Computed values

Q: What does r2SCAN+rVV10 give for the removal of one surface atom as Nb(g) on initially bare Nb(110), after adsorbing 13.0 S per nm² (0.92 nm² cell) (remark: not checked against measurements; a rebuilt layer, which a real surface needn't reach; an upper bound)?
A: The lowest removal energy found among the sites, with any ligands supplied by the surface is 7.87 eV.

Task: estimate the ωB97M-V/SMD//B3LYP-D4 with 12 explicit outer waters result for Cu(NH3)4(H2O)³⁺ (aq) (square-pyramidal coordination, total spin zero).
Answer: total intrinsic atomic orbital (IAO) charge on the outer waters 0.57 e

Q: What does binary-encounter-Bethe (BEB) theory on Hartree-Fock orbitals with an ωB97M-V threshold give for gaseous CoH (name: cobalt monohydride) (remark: not checked against measurements; Hartree-Fock's electronic state differs from DFT's, so it's rougher)?
A: The kiz (Maxwellian, Te = 2 eV) is 5.5e-16 m³/s, the kiz (Maxwellian, Te = 3 eV) is 2.8e-15 m³/s, the kiz (Maxwellian, Te = 5 eV) is 1.2e-14 m³/s and the kiz (Maxwellian, Te = 10 eV) is 4.4e-14 m³/s.

Q: What does PBEsol on HSE06 geometries give for a Co atom occupying a Ti lattice site in anatase TiO2 (charge -2, spin 3/2, about C2 symmetry, nucleus: Ti with 6 O at 1.83 to 2.00 Å, 3.76 Å from the atom with the most spin, mean of 2 alike) (remark: hardly checked against measurements for such a metal; another electronic state than HSE06's)?
A: The ⁴⁷Ti isotropic hyperfine coupling constant is -0.55 MHz and the ⁴⁷Ti anisotropic hyperfine coupling b (A∥ = a + 2b) is -0.22 MHz.

Q: What does DFT (r2SCAN) give for Pca2₁ ZrO2 with Y on 6.25% and W on 3.12% of the cation sites (stress-free, Zr29Y2WO64 SQS supercell, one configuration) (remark: not checked against measurements)?
A: The VRH bulk modulus is 190 GPa and the Hill average of the shear modulus, μH is 101 GPa.

Task: estimate the harmonic transition-state theory on RPBE//rev-vdW-DF2 result for loss of the cyclic C(CH2)CHCHCHCH ligand from adsorbed Rh(cyclo-C(CH2)CHCHCHCH) to the Rh(100) surface, leaving Rh* (remark: an adsorbate's ring lies on the surface, and has nearly left its metal).
Answer: log10(k1/s⁻¹), forward step, T = 200 °C 4.5, log10(k1/s⁻¹), forward step, T = 300 °C 5.9 and log10(k1/s⁻¹), forward step, T = 400 °C 6.9

Q: What does G0W0@ωB97X-D3(BJ)//ωB97X-D3(BJ) give for gaseous PtI3 (name: platinum triiodide) (remark: not checked against measurements)?
A: The binding energy of occupied level 13 counted down from the HOMO, degenerate levels counted once is 12.0 eV, the binding energy of occupied level 14 counted down from the HOMO, degenerate levels counted once is 12.4 eV, the binding energy of occupied level 15 counted down from the HOMO, degenerate levels counted once is 12.9 eV, the binding energy of occupied level 16 counted down from the HOMO, degenerate levels counted once is 13.1 eV, the binding energy of occupied level 17 counted down from the HOMO, degenerate levels counted once is 13.1 eV and the binding energy of occupied level 18 counted down from the HOMO, degenerate levels counted once is 13.4 eV.

Q: What does r2SCAN ΔSCF on r2SCAN+rVV10 geometries give for a C atom (in C6H17HfN2O; bonded to 3 H and C; one of 2 alike) of the adsorbed product of the step O-Hf(NEtMe)3* + H2O → O-Hf(NEtMe)2(OH)* + HNEtMe (earlier: Hf(NEtMe)4 binds at O-H and loses NEtMe as HNEtMe) on amorphous HfO2 with 6.7 OH per nm² (coverage 0.84 per nm²) (remark: its lab check passed, but had no case like this; one small patch, and a learned potential made the glass; the product may have lower forms)?
A: The BE(C 1s) relative to E_vac of the surface prior to adsorption (single-line experimental calibration) is 289.13 eV.

Task: estimate the DFT-LDA result for halite-type ZnS with magnesium replacing 50% of the host cations (stress-free, Zn24Mg24S48 SQS supercell, one configuration) (remark: not checked against measurements).
Answer: a-axis length 5.052 angstrom

Task: estimate the transition-state theory with Eckart tunneling on r2SCAN-D4//ωB97X-D3(BJ) result for the gas-phase reaction Mo(MeCp)(CO)(NO) + Si(OH)(OSiH3)3 → MoH(OSi(OSiH3)3)(MeCp)(CO)(NO) (second reactant: a molecular model of a lone silanol; surface modeled: silica) (remark: not checked against measurements; overstated, as the saddle lies below the reactants).
Answer: log₁₀ of the second-order rate constant (cm³ molecule⁻¹ s⁻¹) in the infinite-pressure limit at 100 °C -10.7, log₁₀ of the second-order rate constant (cm³ molecule⁻¹ s⁻¹) in the infinite-pressure limit at 200 °C -12.2, log₁₀ of the second-order rate constant (cm³ molecule⁻¹ s⁻¹) in the infinite-pressure limit at 300 °C -13.1 and log₁₀ of the second-order rate constant (cm³ molecule⁻¹ s⁻¹) in the infinite-pressure limit at 400 °C -13.8

Q: What does PBE0-D3(BJ)//ωB97X-D3(BJ) give for gaseous AlMe2(iPr-amd) (name: (N,N'-diisopropylacetamidinato)dimethylaluminium) (remark: not checked against measurements; the ion is at best metastable)?
A: The VDE (anion) is 0.54 eV.

Q: What does HSE06 on r2SCAN geometries give for an O atom (bonded to 3 Ga; 2.52 Å from the defect) at interstitial H (charge -1; as H on metal; nearest metals Ga at 1.7 Å, Ga at 1.8 Å, Ga at 2.8 Å, Ga at 3.0 Å and Ga at 3.6 Å) in amorphous Ga-Zn oxide (Ga:Zn = 5:1) (remark: such values missed their lab check; a learned potential made the glass; usually not the lowest form at this charge; includes a lasting rearrangement of the glass)?
A: The C_Q (e²qQ/h) of ¹⁷O is 5.46 MHz.

Task: estimate the r2SCAN-D4//rev-vdW-DF2 result for gaseous Cu4(C3H9O3P)4(O2CCF3)4 in the saturated vapor over solid Cu4(C3H9O3P)4(O2CCF3)4 (C3H9O3P has SMILES COP(OC)OC) (molecular crystal, P-1, Z = 2 (primitive cell), ordered model of the disordered structure) (remark: the same calculation in rev-vdW-DF2 missed its lab check on differences between like compounds; melting and decomposition are ignored; this method overstates metal-organics' vapor pressures, on average over tenfold).
Answer: mole fraction at T(P_vap = 1 Torr) 0.12

Task: estimate the RPBE//rev-vdW-DF2 result for SiH3SiH2 adsorbate on Ni/Si-terminated NiSi(111) with a preadsorbed Me-amd density of 1.9 nm⁻² (1.54 nm² cell, Me-amd: N,N'-dimethylacetamidinate) (remark: the same calculation in rev-vdW-DF2 missed its lab check on clean surfaces; the layer rearranges into a higher form than its reference, and a lower one may exist; the search may have missed a lower arrangement of the layer; the clean surface's cell may differ in width).
Answer: coverage-induced change in adsorption energy from the clean surface (positive if weaker) -0.15 eV

Task: estimate the rev-vdW-DF2 result for the band of the antisymmetric Hf-N stretch of N bonded to two C and Hf (mixed with the rock of CH3 bonded to N; symmetric N-C stretch of CH3 bonded to N; 2 modes per cell) at the reacting site after the step Ge-H* + Hf(NMe2)4 → Ge-Hf(NMe2)3* + HNMe2 on Ge(100)-(2×1):H with one H bonded to each Ge of every dimer (slab model with a cell area of 1.3 nm²) (remark: the product may have lower forms).
Answer: bond length averaged over the stretching bonds 2.013 angstrom

Q: What does r2SCAN ΔSCF give for a Ga atom (neighbours O at 1.81, 1.83, 1.85 and 1.87 Å; nearest metal Ga at 2.95 Å; 2.35 Å from the defect) at interstitial H (charge +1; as a hydroxyl; nearest metals Ga at 2.3 Å, Ga at 2.4 Å, Ga at 2.7 Å, Ga at 2.8 Å and In at 2.9 Å) in amorphous In-Ga-O with In:Ga = 1:1 (remark: not checked against measurements; a learned potential made the glass; without the cell's charged background, about 0.2 eV higher per unit of positive charge)?
A: The ΔEB(Ga 2p) with respect to the pristine-film Ga average is 0.72 eV.

Task: estimate the rev-vdW-DF2//r2SCAN+rVV10 result for the ligand transfer F* + GeCl4 → Cl* + GeFCl3, which hands Cl to a top Sc atom (originally bonded to 5 F) on fivefold-coordinated site on ScF3(100) (in-plane supercell area: 1.62 nm2) (remark: not checked against measurements).
Answer: adsorption energy of the unreacted molecule (negative = exothermic) -0.45 eV, ΔE (separated reactants → separated products) 0.25 eV, ΔE from separated reactants to adsorbed products, prior to desorption -0.22 eV and energy to desorb the gaseous product 0.47 eV

Q: What does PBEsol ΔSCF on r2SCAN+rVV10 geometries give for an F atom (bonded to C, and to Zr of the surface) of intact adsorbed octafluorocyclobutane on hydroxylated m-ZrO2(-111) slab with 4.5 bridge-bonded OH per nm² of surface (adsorbed at an areal density of 0.75/nm²) (remark: its lab check passed, but had no case like this)?
A: The BE(F 1s) relative to E_vac of the surface prior to adsorption (single-line experimental calibration) is 693.81 eV.

Task: estimate the ωB97M-V/SMD//B3LYP-D4 result for the fourth transition state (TS4) of water attack on the Si-O bond of the SiO2 model cluster Si(OH)2F-OSiH3 in aqueous solution (4 further explicit waters, in pure water, associative path; at this point: Si-O breaks).
Answer: WBI of the Si–O bond to the leaving group 0.23, charge of the central Si in Knizia's intrinsic atomic orbital scheme 1.94 e and IAO-derived partial atomic charge on the O being displaced -0.86 e

Task: estimate the LAK on r2SCAN geometries result for an O atom (bonded to 3 Ga; 3.20 Å from the defect) at interstitial H (charge -1; as a hydroxyl; nearest metals Ga at 2.5 Å, Ga at 2.5 Å, Ga at 2.5 Å, Ga at 2.6 Å and In at 2.8 Å) in amorphous In-Ga-O with In:Ga = 1:2 (remark: such values missed their lab check; a learned potential made the glass; metals trap two of the electrons, and in HSE06 such forms are almost never as stable as charge +1; includes a lasting rearrangement of the glass).
Answer: C_Q (e²qQ/h) of ¹⁷O 6.71 MHz

Q: What does r2SCAN on HSE06 geometries give for Si on C's site next to vanadium (V, which isn't a vacancy) on Si's site in 4H-SiC (space group P63mc) (4H polytype, charge +2, spin 1/2, on the hexagonal site of C and the hexagonal site of Si, about Cs symmetry, nucleus: C with 4 Si at 1.89 to 1.95 Å and 1 V at 2.14 Å, 2.14 Å from the atom with the most spin, mean of 2 alike)?
A: The Voronoi atomic spin population ρ is 0.035 electrons.

Q: What does r2SCAN+rVV10 give for SiMe3(NMe2) adsorbed on bare GaSb(110) (coverage 0.63 per nm², intact)?
A: The net QTAIM charge of the adsorbate is 0.04 e and the adsorption-induced vacuum level shift is -0.84 eV.

Q: What does r2SCAN+rVV10//rev-vdW-DF2 give for Ti(CH3)Cl3 adsorbed on Al-terminated γ-TiAl(110) precovered with 17.5 Al per nm² (periodic surface cell of 1.37 square nanometres) (remark: the same calculation in rev-vdW-DF2 missed its lab check on clean surfaces; the slab's lower magnetic state isn't used; it binds differently on the clean surface)?
A: The coverage-induced change in adsorption energy from the clean surface (positive if weaker) is 2.11 eV.

Q: What does rev-vdW-DF2 give for the reaction HfF* → Hf* + F* on Hf/N-terminated HfN(100) (remark: this method puts whole depositions too far uphill)?
A: The reaction energy E_rxn, non-interacting separate adsorbates is 0.57 eV.

Q: What does HSE06 on r2SCAN geometries give for an O atom (bonded to 2 In and 2 Zn; 2.87 Å from the defect) (the higher in coupling of 2 such) at an O vacancy holding one H (charge -1; as H on metal; the missing O was bonded to 2 In and 2 Zn; nearest metals Zn at 1.9 Å, In at 2.1 Å, Zn at 2.4 Å, In at 2.5 Å and Zn at 2.9 Å) in amorphous In-Zn oxide (In:Zn = 1:2) (remark: such values missed their lab check; a learned potential made the glass; it may ionize in a larger cell; metals trap two of the electrons, and in HSE06 such forms are almost never as stable as charge +1; includes a lasting rearrangement of the glass)?
A: The C_Q (e²qQ/h) of ¹⁷O is 3.36 MHz.

Task: estimate the r2SCAN+rVV10 result for the etch step (*Ge)2(*GeH)SiH + HCl(g) → (*Ge)(*GeH)SiHCl + *GeH (HCl breaking the Si-Ge back bond) on (2×1)-reconstructed Si0.5Ge0.5(100) surface with each dimer atom terminated by one hydrogen atom (at the Si atom initially bonded to one H (1.49 Å) and three Ge (2.38, 2.39, 2.45 Å), 2.38 Å bond cleaved, 1.22 nm² surface cell) (remark: this method missed its lab check on barriers; a lower path may exist; one random arrangement of the alloy).
Answer: ΔE‡ relative to the adsorbed reactants 1.38 eV, relative TS energy (separated reactants = 0) 1.18 eV, backward activation energy Ea,b 1.22 eV and largest energy rise from any state to a later one on the reaction profile (overall barrier) 1.38 eV

Q: What does PW6B95-D3(BJ)//ωB97X-D3(BJ) give for the gas-phase protolysis NbH3Cp2 + HCOOH → NbH2(HCOO)Cp2 + H2 (remark: the same calculation in ωB97M-V missed its lab check on transition metals' reaction enthalpies)?
A: The ΔrH(298 K) is -48.7 kJ/mol.

Task: estimate the DFT (r2SCAN) result for an O atom (bonded to 1 In, 1 Ga and 2 Zn; 3.35 Å from the defect) at an O vacancy (charge +2; the missing O was bonded to 1 Ga and 3 Zn; nearest metals Zn at 2.2 Å, Zn at 2.3 Å, Zn at 2.3 Å, Ga at 2.7 Å and Zn at 3.2 Å) in amorphous indium gallium zinc oxide with an atomic ratio of In:Ga:Zn = 1:1:2 (remark: such values missed their lab check; a learned potential made the glass).
Answer: C_Q (e²qQ/h) of ¹⁷O 2.66 MHz and electric field gradient asymmetry parameter 0.53

Q: What does PBEsol ΔSCF on r2SCAN+rVV10 geometries give for an N atom (bonded to 2 C and Hf; one of 2 alike) of intact adsorbed Hf(NMe2)4 on Pd(111) (clean surface) (adsorbed at an areal density of 0.95/nm²) (remark: not checked against measurements)?
A: The work-function-corrected N 1s BE shift (adsorbate-free surface Φ added) relative to N bonded to 2 C and Hf in gas-phase TDMAHf is -0.08 eV.

Q: What does TASK on r2SCAN geometries give for CdTe (F-43m) with I replacing 1.56% of the Te atoms (2.3×10²⁰ cm⁻³) (non-SOC calculation, ordered array of charge-neutral dopants, undoped r2SCAN+rVV10 cell parameters) (remark: not checked against measurements)?
A: The EF relative to the CB edge (undoped host, equal number of excess electrons, jellium countercharge) is 0.665 eV.

Q: What does RPBE at r2SCAN's lattice give for Li on Zn's site next to Si on Zn's site in wurtzite ZnO (space group P63mc) (charge +1, Cs symmetry, local vibrational mode: the highest of 8 found about its light atoms, mainly a stretch of O-Si) (remark: its lab check passed, but had no case like this; further local modes may be missing)?
A: The wave number within the harmonic approximation is 860 cm^-1.

Q: What does rev-vdW-DF2 give for the Al(C2H5)I–I bond-breaking step Al(C2H5)I2* → Al(C2H5)I* + I* on Al-terminated D023-ZrAl3(110) (remark: this method puts whole depositions too far uphill)?
A: The reaction energy E_rxn, non-interacting separate adsorbates is -0.24 eV.